* C10H15NO2 [P-1]: r2SCAN+rVV10 mean Bader basin volume V_Bader of C 8.9 Å^3, mean Bader basin volume V_Bader of H 6.8 Å^3, mean Bader basin volume V_Bader of O 14.8 Å^3, mean Bader basin volume V_Bader of N 7.9 Å^3